Computed values

Task: estimate the ωB97X-D3(BJ) result for the reactant complex of the gas-phase ligand exchange Ru(acac)2(CO)2 + Al(CH3)3 → Ru(acac)(CH3)(CO)2 + Al(acac)(CH3)2 (singlet; acac: acetylacetonate).
Answer: Ru-O distance (bond that the reaction breaks) 2.06 Å, Ru-O Mayer bond order (bond that the reaction breaks) 0.72, Al-C distance (bond that the reaction breaks) 1.97 Å, Al-C Mayer bond order (bond that the reaction breaks) 1.08, Ru-C distance (bond that the reaction forms) 3.82 Å and Ru-C Mayer bond order (bond that the reaction forms) 0.00